PBEsol+D3 gives CsIF (1 1 0) [I4/mmm] (12.3 Å thick film) an ionization energy of 4.92 eV.
PBEsol+DMFT gives YNiF5 [C2/c] (remark: not the ground state) a calculated band gap of 7.32 eV.
r²SCAN gives Fe3Co3Pt2Ni2 [P4mm] (remark: without LO-TO splitting) a highest zone-center phonon of 316 cm⁻¹.
r2SCAN+rVV10 gives a free-standing 2D crystal of ordered WSe0.5Te1.5 [P2/m] (layer count 1) (remark: doubtful) an ionization energy of 5.11 eV.
SOGGA predicts that v_S^{0} in a sheet of SiS (48-atom supercell, Si-rich conditions) (remark: doubtful: it includes the strain energy of another functional's geometry) has a formation energy of 1.31 eV.
r²SCAN gives RhCu5 (1 1 0) [P4/mmm] (7.3 Å thick film) (remark: doubtful) a density of states within about 0.2 eV of the Fermi level of 0.801 states/eV per atom.
HSE predicts that Ca2CdAs2 (0 1 0) [Cmc2_1] (16.2 Å thick film) has an electron affinity of 2.42 eV.
rVV10 gives 4Hc-TaSe2 [P6_3mc] a density of states within about 0.4 eV of the Fermi level of 0.690 states/eV per atom.
r²SCAN gives B_i^{0} in Co7Al [Fm-3m] (32-site supercell) (remark: doubtful) a net spin moment of the cell of 44.63 μB.
BEEF-vdW predicts that Al substituting for Pb in PbGeI4 [C2/m] (16.7% Al) has a net spin moment of the cell of 0.999 μB and a largest spin moment on one atom of 0.231 μB.
PET-OMat-S (machine-learned potential) predicts that W2Mo2RuRhCo10 [Imm2] has a transverse speed of sound in a polycrystal of 3.300 km/s and an elastic Debye temperature of 477.7 K.
PBEsol+DMFT gives CrTi2ZrN4 [P4/mmm] a largest lasting moment of a d shell in the paramagnet of 2.958 μB and a largest instantaneous moment of a d shell of 3.268 μB.
HISS gives In4GeS3 (1 0 0) [I4/mmm] (13.9 Å thick film) a calculated band gap of 0.00 eV.
optPBE-vdW predicts that v_Se^{0} (site 2 of 2) in MnCr2GeSe6 [R3] (30-site supercell) has a density of states within about 0.4 eV of the Fermi level of 0.390 states/eV per atom, a spin polarisation near the Fermi level of 62.81 %, a net spin moment of the cell of 29.14 μB and a largest spin moment on one atom of 3.799 μB.
TASK predicts that Sb substituting for Se (site 4 of 6) in a sheet of Hf4ZrS4Se6 (16.7% Sb) (remark: doubtful) has a net spin moment of the cell of 0.167 μB and a largest spin moment on one atom of 0.051 μB.
r²SCAN predicts that Zn_Si^{0} in LaZn3Si [I4mm] (25-site supercell) has a density of states within about 0.4 eV of the Fermi level of 0.339 states/eV per atom.
HISS predicts that Ba2CuGe2O7 (1 0 0) [P-42_1m] (8.5 Å thick film) has an electron affinity of 2.47 eV.
MACE-MPA-0 (machine-learned potential) gives Ga5N2P3 [Imm2] (remark: without LO-TO splitting) a highest zone-center phonon of 450 cm⁻¹.
GGA-PBEsol predicts that majindeite (Mg2Mo3O8) (remark: doubtful: a label or description may not fit the structure that was computed) has a density of states within about 0.4 eV of the Fermi level of 0.076 states/eV per atom.
r2SCAN0+SOC predicts that LuIn8As9 [Cm] (middle dopant–dopant configuration) has a calculated widest gap near the Fermi level of 1.565 eV and a calculated gap between filled and empty levels of 1.565 eV.
GGA-PBEsol predicts that rock-salt SnSe has a lattice constant a of 5.942 Å, a density of 6.260 g/cm³, a mean distance to the nearest neighbour of 2.971 Å and a shortest distance between two atoms of 2.971 Å. In experiments on it, a = 6.02 Å (cF8). In experiments on SnSe (orthorhombic, Pnma), the density is 6.179 g/cm³ (300 K).
DFT-LDA predicts that v_N^{0} (site 1 of 2) in In5N2As2Sb [Cm] (30-atom supercell, elemental reference states) (remark: doubtful: it includes the strain energy of another functional's geometry) has a formation energy of 1.03 eV.
HSE predicts that Mo_Ga (4-fold site) in α-Ga4GeO8 (12.5% Mo-doped) (remark: doubtful: the cells may differ in a second way, such as a distortion that only some of them made, so their differences needn't come from the stated change) has a calculated widest gap near the Fermi level of 1.900 eV, a calculated gap between filled and empty levels of 1.071 eV, a net spin moment of the cell of 3 μB and a largest spin moment on one atom of 1.808 μB.
r2SCAN+rVV10+SOC gives V3W3Mo2 [Immm] a volume of 14.6 Å³ per atom.
r²SCAN predicts that a film, in (11-20) orientation, of PdAuSnSb (~8 Å thick, outermost Sn replaced by Si) has a density of states within about 0.2 eV of the Fermi level of 0.370 states/eV per atom.
TASK gives AlB3N2P2 [Cm] an onset of strong absorption (10 per μm) of 3.005 eV, a reflectance at 589 nm of 20.21 %, a refractive index at 589 nm of 2.634, an extinction coefficient at 589 nm of 0.000, a refractive index at 193 nm of 2.556 and an extinction coefficient at 193 nm of 1.248.
revTPSS predicts that Ag_Rh (site 2 of 2) in Ir5Rh3 [P4/mmm] (8.33% Ag-doped) has a density of states within about 0.4 eV of the Fermi level of 1.117 states/eV per atom.
PET-OMAD-S (machine-learned potential) gives K4PdAs2 (11-20) [R-3m] (8.3 Å thick film) a surface energy of 0.27 J/m².
DFT-LDA predicts that Bi_Te in ordered Hf0.5Ti0.5Se1.5Te0.5 [P3m1] (1/4 substitution) has a density of states within about 0.4 eV of the Fermi level of 0.456 states/eV per atom.
r²SCAN predicts that Ru2IrCo3 [Amm2] has a lattice constant a of 4.161 Å, a lattice constant b of 2.662 Å and a lattice constant c of 13.37 Å.
GGA-PBEsol predicts that Cu6ZnO8 [I4/mmm] has a density of states within about 0.4 eV of the Fermi level of 0.469 states/eV per atom.
r²SCAN predicts that v_Sr^{0} in Sr2Pd4GeBi3 [P-4m2] (30-atom supercell, elemental reference states) has a formation energy of 3.47 eV.